[r²SCAN] Hf3Co2Cu(110) slab (space group P4/mmm, #123), 6.7 Å thick layer: mean distance to the nearest neighbour = 2.623 Å, distance between the film's outermost nuclei = 4.552 Å, shortest distance between two atoms = 2.497 Å
[r²SCAN] Co3Pd2Ni3 (space group R3m), (11-20) surface, 3.8 Å film: mean distance to the nearest neighbour = 2.374 Å, distance between the film's outermost nuclei = 2.785 Å, shortest distance between two atoms = 2.169 Å
[HSE] Cu2ZnSiO4(010) slab (space group C2/m, #12), 4.2 Å thick layer: mean distance to the nearest neighbour = 1.770 Å, distance between the film's outermost nuclei = 3.569 Å, shortest distance between two atoms = 1.576 Å
[r²SCAN] Au5Ag(10-10) slab (space group P-62m, #189), 8.6 Å thick layer: mean distance to the nearest neighbour = 2.768 Å, distance between the film's outermost nuclei = 6.970 Å, shortest distance between two atoms = 2.726 Å
[HSE] MgLaNO(100) slab (space group Pca21, #29), 14.2 Å thick layer: mean distance to the nearest neighbour = 2.083 Å, distance between the film's outermost nuclei = 12.64 Å, shortest distance between two atoms = 1.894 Å
[GGA-PBEsol] AuAgBiSe3 (space group P21/m), (010) surface, 8.2 Å film: mean distance to the nearest neighbour = 2.545 Å, distance between the film's outermost nuclei = 6.616 Å, shortest distance between two atoms = 2.404 Å
[GGA-PBEsol] Ag3Ga2, (0001) film, about 11 Å thick, with In for the outermost Ga: mean distance to the nearest neighbour = 2.678 Å, height between the outermost atoms = 9.553 Å, distance from a replaced site to the nearest atom of the rest of the film = 2.735 Å
[GGA-PBEsol] Ti2Ni, (101) film, about 14 Å thick ({310} on the underlying cubic axes), with Nb for the outermost Ti: mean distance to the nearest neighbour = 2.567 Å, height between the outermost atoms = 13.11 Å, distance from a replaced site to the nearest atom of the rest of the film = 2.602 Å